Within HSE06 hybrid DFT, Na3PuBr6 [R3] is found to have a computed min. direct gap of 3.53 eV. Cs2RuF6 [I4/mmm] was studied in r2SCAN meta-GGA, where its average spin moment per Ru atom including induced moments equals 2 Bohr magnetons. LiLaP4O12 (lithium lanthanum tetraphosphate) [C2/c] was studied in r2SCAN shifted to the HSE06 gap, where its direct-transition absorption onset at α = 1 × 10⁴ cm⁻¹ equals 8.14 eV, its computed excess of the optical onset over the energy gap equals 0.01 eV, its direct-transition absorption onset at α = 10 × 10⁴ cm⁻¹ equals 8.25 eV, its α_dir(589 nm) equals 0.00 per μm and its ideal solar cell efficiency for a 0.5 μm thick absorber with direct absorption only equals 0.0 %. double perovskite Sr2NiTeO6 [C2/m] was studied in r2SCAN+U shifted to the HSE06 gap, where its refractive index at 589 nm for light polarized almost perpendicular to the bc plane equals 1.98, its index of refraction at 589 nm along a principal axis tilted 13° from b equals 1.98 and its refractive index (589 nm, 13° from c) equals 2.00. Cs4U3NpS12 [Im-3m] was studied in r2SCAN+rVV10, where its total magnetic moment per atom equals 0.1 μB per atom. Within r2SCAN+rVV10, FrAgCu2Cl4 [I222] is found to have an energy separation between the two highest valence bands of 0.53 eV. MgHfPt [P4/nmm] was studied in r2SCAN meta-GGA, where its reflectance at 450 nm equals 49 %, its reflectance at 550 nm equals 63 %, its reflectance at 633 nm equals 64 % and its reflectance at 650 nm equals 62 %. Ba2SrCu3O6 [P4/mmm] was studied in HSE06 hybrid DFT, where its max abs(m) in Cu atomic spheres equals 0.57 Bohr magnetons and its max abs(m) in O atomic spheres equals 0.18 Bohr magnetons.